formula & space group & case & functional & remark & result \\
\hline
LaAlO3 & R-3c & W migration by the interstitial mechanism, rhombohedral, charge +2, unpaired electrons: 2 & DFT-r2SCAN & If the spin changes on the way, to 0 unpaired electrons, the barrier in r2SCAN could be as low as 1.05 eV, or lower if opposite spins part; If the spin changes on the way, to 0 unpaired electrons, the barrier in HSE06 could be as low as 1.02 eV, or lower if opposite spins part & barrier to migration in the [1 2 -1] direction 1.50 eV; upper bound on the 3D migration barrier 1.59 eV \\
SiC & P63mc & Mn migration by the interstitial mechanism, 4H, charge +2, unpaired electrons: 5 & DFT-r2SCAN & - & E$_{mig}$ within the (0 0 1) plane 2.34 eV; upper bound on the 3D migration barrier 2.55 eV \\
fluorite-type cobalt disilicide & Fm-3m & vacancy-assisted diffusion of substitutional Ge on Si sites & DFT-r2SCAN & - & ΔE$_m$ for 3D migration 1.91 eV; maximum saddle-point energy of jumps in which the solute moves 1.53 eV \\
zinc-blende boron arsenide & - & Cl$_{i}$ diffusion, 1+ charge state & RPA+ on HSE06's orbitals & this method missed its lab check & ΔE$_m$ for three-dimensional migration 1.65 eV \\
ordered ferroelectric HZO & - & Cu$_{i}$ diffusion, 2+ charge state, unpaired electrons: 1 & CCSD(T) embedded in RPA+ & this method missed its lab check & ΔE$_m$ ([1 0 0] direction) 2.00 eV \\
ZnCdSe$_2$ & P-4m2 & Se$_{i}$ diffusion, path: the easiest & r²SCAN+rVV10 on a learned potential's paths & - & migration energy ΔE$_m$ 0.40 eV \\
Y3Al5O12 & Ia-3d & Sn migration by the interstitial mechanism, garnet, charge +4 & DFT-r2SCAN & r2SCAN's barrier changed by -0.30 eV from the smaller supercell to the larger, so it may not be converged in the cell's size; In r2SCAN a form with the displaced host atom further from the guest, or the host further rearranged, lies up to 0.2 eV below the lowest compact form & ΔE$_m$ for 3D migration 1.94 eV \\
bixbyite yttrium(III) oxide & Ia-3 & Ga$_{i}$ diffusion, 1+ charge state & DFT-r2SCAN & - & ΔE$_m$ for 3D migration 0.53 eV \\
AlAs & - & W migration by the interstitial mechanism, zinc-blende, charge 0 & RPA+ on HSE06's orbitals & At the highest saddle the closed shell isn't the lowest electronic state; If the spin changes on the way, to 2 unpaired electrons, the barrier in r2SCAN could be as low as 2.65 eV & ΔE$_m$ for three-dimensional migration 2.99 eV \\
diamond-cubic carbon & - & H$_{i}$ diffusion, 1- charge state & DFT-r2SCAN & - & ΔE$_m$ for three-dimensional migration 2.48 eV \\
silicon (Si) & - & Co$_{i}$ diffusion, neutral charge state, unpaired electrons: 1 & CCSD(T) embedded in RPA+ & The program warned of embedding_open_shell_cut & ΔE$_m$ for three-dimensional migration 0.45 eV \\
orthorhombic yttrium trifluoride & Pnma & B$_{i}$ diffusion, 1- charge state, unpaired electrons: 2 & DFT-HSE06 & In HSE06 the form with 0 unpaired electrons is 0.13 eV lower, and its own barrier is 1.29 eV & E$_{mig}$ within the (1 0 0) plane 1.15 eV \\
wurtzite beryllia & - & Cl$_{i}$ diffusion, 1- charge state & CCSD(T) embedded in RPA+ & this method missed its lab check & ΔE$_m$ for three-dimensional migration 2.07 eV \\
hexagonal boron nitride & - & C$_{i}$ diffusion, neutral charge state, unpaired electrons: 2 & DFT-HSE06 & this method missed its lab check & E$_{mig}$ (within the (0 0 1) plane) 0.83 eV \\
monoclinic hafnium dioxide & - & vacancy-assisted diffusion of substitutional Zr on Hf sites, 4- charge state & RPA+ on r²SCAN's orbitals & this method missed its lab check & ΔE$_m$ ([0 0 1] direction) 3.21 eV \\
zinc(II) selenide (ZnSe) & - & Ta$_{i}$ diffusion, 2+ charge state, unpaired electrons: 3 & RPA+ on HSE06's orbitals & If the spin changes on the way, to 1 unpaired electrons, the barrier in r2SCAN could be as low as 1.30 eV; this method missed its lab check & ΔE$_m$ for three-dimensional migration 1.81 eV \\
hexagonal lanthanum(III) oxide & - & Au$_{i}$ diffusion, 1- charge state & RPA+ on r²SCAN's orbitals & In r2SCAN a form with the displaced host atom further from the guest, or the host further rearranged, lies up to 0.2 eV below the lowest compact form; this method missed its lab check & E$_{mig}$ (within the (0 0 1) plane) 0.98 eV \\
bulk 2H-tungsten diselenide & P6$_3$/mmc & Sb$_{i}$ diffusion, neutral charge state, unpaired electrons: 1 & DFT-r2SCAN & r2SCAN's barrier changed by -0.13 eV from the smaller supercell to the larger, so it may not be converged in the cell's size & E$_{mig}$ within the (0 0 1) plane 0.42 eV; upper bound on the 3D migration barrier 2.82 eV \\
ordered zinc-blende GaInAs$_2$ & - & Al$_{i}$ diffusion, 3+ charge state & RPA+ on r²SCAN's orbitals & - & E$_{mig}$ (within the (0 0 1) plane) 1.20 eV \\
bixbyite indium sesquioxide & Ia-3 & Zn$_{i}$ diffusion, 2+ charge state & DFT-r2SCAN & - & ΔE$_m$ for 3D migration 0.45 eV \\
Pd$_3$Ca$_3$Ge & Cmcm & Ca vacancy migration, path: the easiest & r²SCAN on a learned potential's paths & - & migration energy ΔE$_m$ 0.56 eV \\
alpha-zinc diphosphide & P4$_3$2$_1$2 & Zn vacancy migration, ion charge: 2, path: the easiest & r²SCAN on a learned potential's paths & - & migration energy ΔE$_m$ 1.25 eV \\
θ-aluminium oxide & - & Fe$_{i}$ diffusion, 1+ charge state, unpaired electrons: 3 & DFT-r2SCAN & this method missed its lab check & ΔE$_m$ ([0 1 0] direction) 0.24 eV \\
bixbyite scandium(III) oxide & - & H$_{i}$ diffusion, 1+ charge state & CCSD(T) embedded in RPA+ & this method missed its lab check & ΔE$_m$ for three-dimensional migration 0.98 eV \\